Computed values

At the RPBE level, the (001) face of NiRhSb3Te (P21) shows an adsorption energy of C by RPBE of 3.84 eV, an adsorption energy of CH3 by RPBE of 0.88 eV and an adsorption energy of C less that of CH3 by RPBE of 2.95 eV.

According to r²SCAN+rVV10, KLu4Au5 (P4/mmm) has a volume of 23 Å³ per atom.

According to r²SCAN+rVV10, HgAl2O(BO3)2 (R32) has a magnetic moment of 0.0 μB per atom.

According to vdW-DF3-opt2, AgBiCl6 (C2) has a magnetic moment of 0.0 μB per atom.

At the HSE level, an equimolar monolayer of CF3, fluorine and nitrogen on the silicon (111) surface under a strain of +3% shows an ionisation potential of 6.49 eV and an electron affinity of 5.57 eV.

According to HSE, PdAu2TiO6 (P-1) has a theoretical band gap of 1.4 eV.

At the r²SCAN level, chalcopyrite magnesium germanium arsenide shows a volume of 25 Å³ per atom.

At the r²SCAN+rVV10 level, BaCoN (P4/mmm) shows a largest atomic moment of 1.37 μB, a magnetisation of 0.00 T, a size of the spin polarisation at Fermi level of 0.0 % and a lead of parallel spins over the best other order of -304.3 meV per magnetic atom.